Computed values

Q: What does r2SCAN+U shifted to the HSE06 gap give for MgCrP₂O₇ [No. 5]?
A: The RI (long-wavelength limit) is 1.65, the high-frequency dielectric constant is 2.71, the refractive index n (λ = 589 nm) is 1.66, the double refraction at long wavelengths is 0.029, the birefringence Δn at 589 nm is 0.031 and the Abbe value is 73.

Task: estimate the r2SCAN result for ordered BaSn₀.₅Ge₁.₅ [No. 69].
Answer: shortest Ge–Ge bond length 2.52 Å, Sn–Ge nearest-neighbor distance 2.74 Å, Ba–Ge nearest-neighbor distance 3.49 Å and Ba–Sn nearest-neighbor distance 3.61 Å

Task: estimate the r2SCAN+rVV10 result for Ce₂Pb₃Bi₃ [No. 47].
Answer: average Bader charge of Ce 1.38 e, average Bader charge of Pb -0.28 e and average Bader charge of Bi -0.64 e

Task: estimate the r2SCAN result for Zr₈Pd₃Ag [No. 123].
Answer: unscreened free-carrier plasma energy ħω_p 3.92 eV, lowest of the three principal unscreened plasma energies 3.18 eV, energy of the lowest-lying plasmon 12.71 eV, negative of the ratio of the real to the imaginary part of the permittivity at 633 nm 0.20, solar absorptivity of the opaque material 38 % and T_vis of a 10 nm film 18 %